amorphous In-Ga oxide (In:Ga = 1:1), Ga atom (bonded to 4 O; 3.72 Å from the defect) at interstitial H (charge -1; as H on metal; nearest metals In at 1.8 Å, In at 2.0 Å, Ga at 3.1 Å, Ga at 3.5 Å and Ga at 3.7 Å)
functional: DFT (r2SCAN)
remark: not checked against measurements; a learned potential made the glass; usually not the lowest form at this charge; without the cell's charged background, about 0.2 eV higher per unit of positive charge; with the core hole its sign may differ
initial-state Ga 1s binding-energy shift (relative to its element's mean in the defect-free film): 0.26 eV
initial-state Ga 1s binding-energy shift (relative to the same atom without the defect): 0.01 eV

a-In-Ga-O (cation ratio In:Ga = 1:5), Ga atom (bonded to 4 O; to 5 O without the defect; 3.81 Å from the defect) at an O vacancy (charge +2; the missing O was bonded to 4 Ga; nearest metals Ga at 2.2 Å, Ga at 2.3 Å, Ga at 3.1 Å, Ga at 3.1 Å and Ga at 3.1 Å)
functional: DFT (r2SCAN)
remark: not checked against measurements; a learned potential made the glass; includes a lasting rearrangement of the glass; without the cell's charged background, about 0.2 eV higher per unit of positive charge; with the core hole its sign may differ
initial-state Ga 1s binding-energy shift (relative to its element's mean in the defect-free film): -0.17 eV
initial-state Ga 1s binding-energy shift (relative to the same atom without the defect): 0.07 eV